Crystal & Space group & Case & observed & Theory & Remark & Ionization potential (IP) [eV] \\
\hline
orthorhombic stannous sulfate (SnSO₄) & #62 & two-dimensional (2D) nanosheet, 1 layer & - & rev-vdW-DF2 & - & 8.4 \\
rhombohedral InSbSe₃ & #160 & two-dimensional (2D) nanosheet, 1 layer & - & PBE+D3(BJ) & doubtful & 5.3 \\
Bi5SbSe9 & - & sheet & - & r²SCAN & doubtful & 5.9 \\
rhombohedral cadmium silicon phosphide (CdSiP₂) & #160 & (112̄0) surface plane, 7.8 Å film & - & revPBE & - & 5.0 \\
tetragonal Zn₅S₂Se₂Te(100) & #119 & 4.0 Å film & - & AM05 & - & 5.1 \\
orthorhombic TiWO₅(100) & #31 & 9.5 Å film & - & GGA-PBE & - & 6.6 \\
monoclinic GaAlAs₂(010) & #8 & 6.0 Å film & - & DFT-LDA & - & 5.2 \\
wurtzite aluminum arsenide(112̄0) & - & 6.0 Å film & AlAs (F-43m): ionisation energy = 6 eV & GGA-PBEsol & - & 5.5 \\
rock-salt CdS & Fm-3m & (001) surface, 10.8 Å film & CdS (P63mc): ionisation energy = 7.21 eV & vdW-DF2 & - & 5.4 \\
trigonal MoSeTe & #164 & two-dimensional (2D) nanosheet, 3 layers & - & r²SCAN & doubtful & 4.3 \\
monoclinic In₂Al₂N₃P(010) & #8 & 5.3 Å film & - & r²SCAN & - & 5.4 \\
monoclinic Sn₃S₄Se₂ & #12 & two-dimensional (2D) nanosheet, 1 layer & - & PBE+D3(BJ) & - & 6.2 \\
CaMg2Sb2 & P-3m1 & (0001) surface, 22.4 Å film & - & GGA-PBEsol & - & 3.9 \\
Hf₂S₃Se & - & neutral hafnium-site vacancy (next to 5 S and 1 Se) in a sheet, 36-atom cell & - & DFT-LDA & - & 6.5 \\
NbS2Cl2 & C2/m & sheet, 2 layers & - & HSE & - & 6.2 \\
tetragonal lithium gallate (LiGaO₂) & #123 & (110) surface plane, 8.5 Å film & - & RPBE+D3 & - & 5.6 \\
Si2GeSn & R3m & (11-20) surface, 8.2 Å film, hydrogen-capped & - & HSE & - & 5.0 \\
Hf4Se3S5 & Cm & sheet, 1 layer & - & HSE06@PBE & - & 6.4 \\
Cd2AsCl & R3m & (11-20) surface, 8.8 Å film & - & GGA-PBE & - & 5.2 \\
monoclinic aluminum chloride (AlCl₃) & #12 & two-dimensional (2D) nanosheet, 3 layers & - & r2SCAN+D4 & - & 8.2 \\
aluminum nitride (AlN) & - & slab cut parallel to the (101̄0) plane, about 8 Å thick & - & HSE06@PBE & - & 6.6 \\
alpha-mercury sulfide(101̄0) & - & 11.9 Å film & HgS (phase not stated): ionisation energy = 5.9 eV (photoelectric threshold) & GGA-PBEsol & - & 5.9 \\
orthorhombic SnGeSe₂ & #26 & two-dimensional (2D) nanosheet, 3 layers & - & rVV10 & doubtful & 5.0 \\
trigonal MgZnSe₂(112̄0) & #156 & 4.1 Å film & - & GGA-PBE & - & 6.2 \\